First-principles data

HSE06 run on PtGe [P4/nmm] finished: density of states within about 0.2 eV of the Fermi level = 0.130 states/eV per atom
vdW-DF-cx run on TiRu [Pnma] finished: density of states within about 0.2 eV of the Fermi level = 0.732 states/eV per atom
LDA+SOC run on Ti3W2Al [P4/mmm] finished: density of states within about 0.2 eV of the Fermi level = 1.005 states/eV per atom
HSE06 run on SrCaMg4Si2Sn2 [Amm2] finished: density of states within about 0.2 eV of the Fermi level = 0.232 states/eV per atom
PET-OMAD-S (machine-learned potential) run on WCdBa2O6 [I4/m] finished: volume = 14 Å³/atom
PBE0 run on In2NP [P3m1], under 1 GPa pressure finished: calculated smallest direct gap = 0.414 eV
DD-r2SCANH+SOC run on La2MgSiO6 [I4/m] finished: calculated band gap = 5.8 eV
SOGGA11 run on Na2CsSbSe3S [Cm] (remark: doubtful: it includes the strain energy of another functional's geometry) finished: energy of mixing from CsNa2SbSe4 and CsNa2SbS4 in the I-42m structure = 4.061 meV/atom
rev-vdW-DF2 run on Au2PtY [I4/mmm] finished: density of states within about 0.2 eV of the Fermi level = 0.359 states/eV per atom, mean Fermi velocity = 6.235 10⁵ m/s
PBEsol run on CuBa2O3 [Immm], -0.75% equibiaxial strain in (001) (remark: without LO-TO splitting) finished: highest zone-center phonon frequency = 460 cm-1
r2SCAN+rVV10+SOC run on Cd3HgS2Se2 [R3m] finished: hole mass (harmonic mean over directions) = 0.184 m_e
OFR2 run on NbZrHf2N4 [P3m1] (remark: doubtful: it includes the strain energy of another functional's geometry) finished: formation energy = -1.8 eV/atom
PBEsol run on Mg2Cd2ZnTe5 [R3m] finished: formation energy = -0.5 eV/atom
TM run on HfTaCu [I4mm] finished: density of states within about 0.2 eV of the Fermi level = 1.042 states/eV per atom, mean Fermi velocity = 3.218 10⁵ m/s
LDA run on HfTeH2 [R3m] finished: volume = 13 Å³/atom
PET-MAD-S 1.6 (machine-learned potential) run on D022 Pd3Ta, +2.4% uniaxial strain parallel to [100] (remark: without LO-TO splitting) finished: highest zone-center phonon frequency = 208 cm-1
r2SCAN run on Al2NP [Pmc21] finished: mean electron effective mass = 0.26 m_e
PET-OMat-S (machine-learned potential) run on Ga (elemental gallium) [R-3m] finished: lowest optical phonon at the zone centre (negative if imaginary) = 56.57 cm⁻¹
HSE06 run on BiCo4In4Sb3 [P-43m] finished: density of states within about 0.4 eV of the Fermi level = 0.552 states/eV per atom
r2SCAN run on InGa2Ge [R-3m] finished: resistivity times mean free path, ρλ (in the basal plane) = 6.155 10⁻¹⁶ Ω m², resistivity times mean free path, ρλ (along c) = 7.633 10⁻¹⁶ Ω m²
PBEsol run on PbCsCO3F [P-6m2], +1.5% equibiaxial strain in (0001) finished: lowest optical phonon at the zone centre (negative if imaginary) = 24.27 cm⁻¹
r2SCAN run on Pd4PtNiMg6 [I4/mmm], +1.6% strain along [001], no Poisson relaxation finished: calculated band gap = 0.0 eV
HSE06 run on Al2In4NSb2As3 [Pm] finished: formation energy = -0.2 eV/atom
PBEsol run on ZnBeGe2As4 [I-4], -1% uniaxial strain parallel to [110] finished: lowest optical phonon at the zone centre (negative if imaginary) = 80.32 cm⁻¹